{"compound": "W3CoGa2C", "space_group": "Fd-3m", "system": "(211) surface, no spin", "method": "PBEsol", "surface energy [J/m²]": 2.47}
{"compound": "Lu1 N4 Pa3", "space_group": "P4/nmm", "method": "PBEsol", "energy of formation [eV per atom]": -1.78}
{"compound": "cesium platinum iodide(1 1 0) slab", "space_group": "Fm-3m", "method": "r2SCAN", "surface energy [J/m²]": 0.11}
{"compound": "Bi1 K1 Mg2 Te1", "space_group": "Pnma", "method": "HSE06+D3", "volume [Å³ per atom]": 30.7}
{"compound": "zinc-blende silicon carbide", "method": "r2SCAN+rVV10", "calculated band gap [eV]": 1.68, "measured": "band gap 2.3 eV (β (cubic, 3C))"}
{"compound": "Pt1 Ta2 W2", "space_group": "P4/nmm", "method": "revTPSS", "volume [Å³ per atom]": 16.3}
{"compound": "Co2 Dy1 Ga1", "space_group": "Pmma", "method": "a learned potential, on a structure that the potential relaxed and DFT didn't", "volume by a learned potential, on a structure that it relaxed and DFT didn't [Å³ per atom]": 16.02, "formation energy by a learned potential, on a structure that it relaxed and DFT didn't [eV per atom]": -0.402, "energy above rivals by a learned potential, on a structure that it relaxed and DFT didn't [meV per atom]": 21}
{"compound": "Mg3 S1 Se2", "space_group": "Immm", "method": "r2SCAN+rVV10", "energy of formation [eV per atom]": -1.54}
{"compound": "Pa3 Pt4 Y1", "space_group": "P-1", "method": "r2SCAN", "largest atomic moment [μB]": 0.21, "magnetisation [T]": 0.00, "size of the spin polarisation at Fermi level [%]": 0.00, "lead of parallel spins over the best other order [meV per magnetic atom]": -5}
{"compound": "Mg1 Rb1 Si1 Te3", "space_group": "C2/m", "method": "HSE06", "calculated band gap [eV]": 2.62}
{"compound": "Al1 La1 Pd4(1 1 2) slab", "space_group": "P4/mmm", "method": "r2SCAN", "work function [eV]": 3.72}
{"compound": "H1 I1 Rb2", "space_group": "R-3m", "method": "r2SCAN+rVV10", "hole self-trapping energy [eV]": 1.21, "depth of the self-trapped hole's level [eV]": 3.82}
{"compound": "Mg3 Pd2 Te1", "space_group": "I4/mmm", "method": "r2SCAN", "shear modulus [GPa]": 16, "Young's modulus [GPa]": 39}
{"compound": "K3IrO5", "space_group": "Immm", "method": "HSE06", "calculated band gap [eV]": 0.91}
{"compound": "Rb2HgCd2Te4", "space_group": "Ibam", "method": "r2SCAN+rVV10", "shear modulus [GPa]": 8, "Young's modulus [GPa]": 21}
{"compound": "Hf2 N4 Sr1 Ti1", "space_group": "R-3m", "method": "r2SCAN", "net moment [μB per atom]": 0.00}